4H polytype of SiC containing 10^20.2 Al dopant atoms/cm³ after growth at 1700 °C with anion share 1 / VASP (PBEsol) / log10 of the free hole concentration p in cm⁻³ 19.77 / thermal ionisation energy of the acceptor 0.160 eV / log10 of the compensating charge concentration in cm⁻³ 16.05 / dopant supersaturation -0.0389 eV